Computed values

Compound, Theory, Remark, Result
monoclinic HfO2(10-1)/Fe(110) interface, r2SCAN+rVV10, an idealized interface; this method failed its lab check, relaxed-ion interfacial 1/C -0.2 m²/F; relaxed-ion equivalent oxide thickness change ΔEOT -0.1 Å
Au(100)/1L-PdSe2 junction, r2SCAN+rVV10 with HSE06 band edges, "this method failed a lab check: a barrier's change between two contacts, against spectra", n-type barrier height 0.716 eV; p-type barrier height 1.529 eV
hexagonal GaN(11-20)/Bi2Te3(0001) heterojunction, r2SCAN+rVV10, this method missed its lab check, E_c(GaN) - E_c(Bi2Te3) 2.04 eV
Ga(010) on ThO2(111) (fluorite structure), r2SCAN+rVV10, this method failed a lab check: a work of adhesion's change between two substrates, work of separation 0.56 J/m^2; interfacial work of adhesion (bounded above by 2γ of the metal) 0.56 J/m^2; contact angle (CA) 125 degrees